Computed values

Task: estimate the PBEsol + non-self-consistent spin-orbit coupling on rescaled r2SCAN geometries result for a freestanding (0001) thin film (t = 1.75 nm) of molybdenum phosphide [No. 187] (conduction along [11̄00] at 300 K, 11 layers of atoms, each face ending in phosphorus) (remark: not checked against measurements).
Answer: width-normalized ballistic conductance at ΔEF = -0.2 eV 8.68 G₀/nm, width-normalized ballistic conductance at ΔEF = -0.1 eV 9.57 G₀/nm, width-normalized ballistic conductance at ΔEF = +0.1 eV 14.0 G₀/nm and width-normalized ballistic conductance at ΔEF = +0.2 eV 12.7 G₀/nm

Task: estimate the rev-vdW-DF2 result for the band of the N-H stretch of NH bonded to Al and Mo (one mode per cell) at the reacting site after the step N-H* + MoO2Cl2 → N-MoO2Cl* + HCl on NH₂/H-terminated AlN(101̄0) (one NH₂ on each surface Al, one H on each surface N) (lateral cell size 0.9 nm²) (remark: not checked against measurements; the product may have lower forms).
Answer: per-cell infrared absorption intensity for light polarized normal to the surface 0.0 km/mol

Task: estimate the r2SCAN+rVV10 result for a top Ga atom (originally bonded to 6 F) on GaF₃ (011̄2) facet at its site of sixfold coordination (lateral cell area of 2.01 nm²).
Answer: Bader charge of the Ga atom 2.22 e and minimum bond length of the Ga atom to the surface 1.92 Å

Task: estimate the r2SCAN meta-GGA result for an O atom (bonded to 2 In, 1 Ga and 1 Zn; 3.76 Å from the defect) at interstitial H (charge +1; as a hydroxyl; nearest metals In at 2.6 Å, Zn at 2.7 Å, In at 2.7 Å, Ga at 2.7 Å and In at 2.8 Å) in non-crystalline In–Ga–Zn oxide with [In]:[Ga]:[Zn] = 3:1:1 (remark: such values missed their lab check; a learned potential made the glass).
Answer: oxygen-17 quadrupolar coupling C_Q 3.28 MHz and quadrupolar asymmetry 0.86

Q: What does r2SCAN meta-GGA give for an O atom (bonded to 3 In; 3.57 Å from the defect) at interstitial H (charge -1; as H on metal; nearest metals In at 1.8 Å, In at 1.9 Å, Zn at 3.1 Å, In at 3.3 Å and Ga at 3.3 Å) in amorphous In-Ga-Zn oxide (In:Ga:Zn = 4:1:1) (remark: such values missed their lab check; a learned potential made the glass; usually not the lowest form at this charge)?
A: The oxygen-17 quadrupolar coupling C_Q is 4.99 MHz and the quadrupolar asymmetry is 0.54.

Q: What does RPBE//r2SCAN+rVV10 give for the reaction HF(g) → HF(surface, split or whole) on rearranged hydroxyl-terminated (OH) hexagonal La₂O₃(0001) slab after HF adsorption at 0.8 molecules nm⁻² (lateral cell area of 1.20 nm²) (remark: not checked against measurements; a rebuilt layer, which a real surface needn't reach)?
A: The mean reaction energy between zero coverage and this coverage is -1.40 eV.

Task: estimate the rev-vdW-DF2 result for Cl_Si in ScSi(010) (Sc-terminated, site depth 2.1 Å) (axes c < a < b) (remark: run without spin, though it may be magnetic).
Answer: perpendicular height of chlorine measured from the outermost atoms of the clean surface -2.65 Å, off-centre displacement of the chlorine atom 0.58 Å, shortest Cl–Sc distance 2.38 Å, q_Bader(Cl) -0.98 e and maximum atomic displacement d_max in the host 0.23 Å

Task: estimate the scalar-relativistic ωB97M-V result for an isolated pair of neutral O and Re atoms (lowest electronic state found, relative to the separate atoms) (remark: not checked against measurements).
Answer: two-body interaction energy at 0.2 Å separation 9377.3 eV, two-body interaction energy at 0.25 Å separation 5751.5 eV, two-body interaction energy at 0.3 Å separation 3731.1 eV, two-body interaction energy at 0.35 Å separation 2486.2 eV, two-body interaction energy at 0.4 Å separation 1710.3 eV and two-body interaction energy at 0.45 Å separation 1213.8 eV